Crystal  Symmetry  Case  Functional  Remark  Result  experimental value
zinc-blende InSb  F-43m  -  LDA  -  calculated Vickers hardness (empirical relation) 3.285 GPa; longitudinal sound velocity vl (polycrystalline) 3.594 km s⁻¹; aggregate shear-wave velocity VS 1.932 km s⁻¹; Debye temperature (elastic) 198.8 K  Vickers hardness 2.2 GPa (sphalerite, 50 g load), longitudinal speed of sound 3.59 km/s (293 K), transverse speed of sound 1.91 km/s (293 K), Debye temperature 208 K (zincblende, from elastic constants, referred to 0 K)
Cu6InSn  P4/mmm, no. 123  -  revPBE  -  cell volume per atom 15.1 Å³/atom  -
CdCl2-type CoCl2  -  +1.6% uniaxial strain along [11-20]  vdW-DF-cx  -  magnetization M 1.00 μB/atom  -
Bi2S3  -  ultrathin sheet  PBE+D3(BJ)  -  ionization energy 6.41 eV  -
wurtzite GaP  P63mc  +0.75% biaxial strain in the (0001) plane  PET-OMAD-S (machine-learned potential)  -  strain energy Es 1.248 meV atom⁻¹; avg. in-plane stress (+ = tension) 1.312 GPa  -
graphite (C)  P63/mmc, no. 194  -0.5% biaxial strain in the (0001) plane  r²SCAN+rVV10  without LO-TO splitting  highest optical phonon frequency at Γ 1631 1/cm  unstrained C (graphite, P63/mmc): highest zone-centre phonon 1588 cm⁻¹ (E2u intralayer mode, IR active, infrared reflectance)
Ga3Al2N2As3  R3m, no. 160  -2.25% uniaxial strain along [0001], other dimensions held  GGA-PBE  -  N(E) within ~0.2 eV of EF 0.081 states/eV per atom; strain energy Es 5.661 meV atom⁻¹; uniaxial tensile stress (negative in compression) -4.418 GPa  -
Li7BiO6  R3, no. 146  -  r²SCAN+SOC  -  CBM effective mass 0.78 m₀  -